DFT results

compound  symmetry  system  theory  remark  result  expt.
Cu2Sb-type MnAlGe  P4/nmm  +1% uniaxial strain along [100], other dimensions held  TASK  -  net moment 1.00 μB per atom  unstrained MnAlGe (Cu2Sb type, P4/nmm): saturation moment per atom = 0.567 μB
Co₅Au  #65  -  MACE-MPA-0 (machine-learned potential)  -  volume 12.2 Å³ per atom  -
Mg₅PdIn  #123  -  MACE-MPA-0 (machine-learned potential)  -  volume 21.7 Å³ per atom  -
A15 Ti₃Ir  -  uniaxial ε_[110] = +2.25%, ε⊥ = 0  MACE-MPA-0 (machine-learned potential)  -  energy relative to the unstrained cell 4.796 meV/atom; uniaxial stress, positive in tension 4.204 GPa  -
Hg5CdS3Se3  P3m1  on the lattice of Hg5ZnS3Se3  HSE06  -  theoretical smallest direct gap 0.256 eV  -
MgSb2O6  P-421m  -  r2SCAN  -  density 5.831 g/cm³; mean distance to the nearest neighbour 1.934 Å; lattice constant a 4.688 Å; lattice constant c 9.427 Å; mean distance from the Sb site to its 6 nearest neighbours 2.005 Å  MgSb2O6 (bystromite, P42/mnm): density = 5.7 g/cm³ (natural mineral)
Mn3Pt  Pm-3n  -  HSE06  not the ground state  elastic constant C44 14.03 GPa; largest spin moment on one atom 4.310 μB; Poisson's ratio (Hill average) 0.364; longitudinal speed of sound in a polycrystal 3.990 km/s; transverse speed of sound in a polycrystal 1.846 km/s; elastic Debye temperature 242.6 K  Mn3Pt (phase not stated): ordered moment = 3 μB (for Mn, 77 K, atomically ordered)
Hf2VS4Te2  Cm  -  MS1  doubtful: it includes the strain energy of another functional's geometry  energy of formation -1.13 eV per atom  -
Hf₂TiS₄Se₂  #156  -  PET-MAD-S 1.6+D3(BJ) (machine-learned potential)  -  bulk modulus 38 GPa  -
C₁₄H₃₀Cl₂N₄O₈  #1  external pressure of 3 GPa  rVV10  -  theoretical smallest direct gap 4.566 eV  -
Pb2Cd3SeTe4  I4mm  at 3 GPa  PBEsol  -  theoretical band gap 0.00 eV  -
NaTbO₂  #74  -  SevenNet-0 (machine-learned potential)  -  transverse speed of sound in a polycrystal 3.098 km/s; elastic Debye temperature 427.2 K  -